Simulation summary

formula; space group; case; method; remark; result
trigonal hafnium zirconium rhodium antimonide (Hf₃Zr₃RhSb₂); P31m; -; r2SCAN; -; "a-axis length 7.816 Å; lattice constant c 3.634 Å"
MgRu4FeGa2; P4/mmm; Al substituting for Ga (14-fold site), 1 in 8; PBEsol; not the ground state; "a-axis length 4.203 Å; lattice constant c 6.045 Å; average distance from the dopant site to its 14 nearest neighbors 2.784 Å; relative change in mean atomic volume -0.006 %"
rhombohedral gold cobalt oxide (AuCoO₂); R-3m; -; r2SCAN; -; "a-axis length 2.883 Å; lattice constant c 18.25 Å"
cubic radium silicide (Ra₂Si); Fm-3m; Ge_Si, site fraction 1/8; r2SCAN; -; "a-axis length 8.224 Å; average distance from the dopant site to its 8 nearest neighbors 3.569 Å; relative change in mean atomic volume 0.133 %"
cubic rhodium tin antimonide (Rh₆SnSb); Fm-3m; In_Sn, site fraction 1/4; r2SCAN; -; "a-axis length 7.850 Å; average distance from the dopant site to its 12 nearest neighbors 2.786 Å; relative change in mean atomic volume -0.011 %"
Hf2ZrSeTe5; P3m1; Y substituting for Hf (next to 3 Se and 3 Te), 12.5% Y; r2SCAN+D3(BJ); -; "a-axis length 3.961 Å; lattice constant c 19.88 Å; average distance from the dopant site to its 6 nearest neighbors 2.916 Å; relative change in mean atomic volume 0.545 %"
TiFeIrGa; F-43m; Pt substituting for Ir, 1 in 8; r2SCAN; doubtful; "a-axis length 5.972 Å; average distance from the dopant site to its 8 nearest neighbors 2.603 Å; relative change in mean atomic volume 0.799 %"
Nb2MoCu; P4/mmm; -; r2SCAN; -; "a-axis length 3.258 Å; lattice constant c 5.977 Å"
orthorhombic intermetallic TiWPt₂Al₄; Pmm2; -; r2SCAN; -; "a-axis length 3.863 Å; unit-cell edge length b 4.016 Å; lattice constant c 7.813 Å"
trigonal platinum nickel silicide (PtNi₃Si₅); P3m1; Co_Ni (next to 1 Pt and 7 Si), site fraction 1/12; r2SCAN; -; "a-axis length 3.743 Å; lattice constant c 9.874 Å; average distance from the dopant site to its 8 nearest neighbors 2.346 Å; relative change in mean atomic volume -0.281 %"
monoclinic Ge₅Si; C2/m; -; HSE06; -; "a-axis length 13.22 Å; unit-cell edge length b 3.992 Å; lattice constant c 11.27 Å; density ρ 4.831 g/cc; average nearest-neighbour interatomic distance 2.423 Å; β (conventional cell) 115.2 °"
triclinic BGe₅N₈; P1; pair in the far arrangement; r2SCAN; -; "a-axis length 5.792 Å; unit-cell edge length b 7.964 Å; lattice constant c 8.007 Å; d_min(B–B) 4.446 Å"